Simulation summary

r2SCAN gives TiVB4 (P6/mmm) a modulus of rigidity of 263 GPa and an elastic modulus of 599 GPa. r2SCAN gives Sr4BiO7 (P21) a modulus of rigidity of 41 GPa and an elastic modulus of 106 GPa. r2SCAN gives CdO2 (Pnnm) a modulus of rigidity of 36 GPa and an elastic modulus of 98 GPa. r2SCAN+rVV10 gives Sr9Cd4Bi8Te (Pbam) a modulus of rigidity of 21 GPa and an elastic modulus of 53 GPa.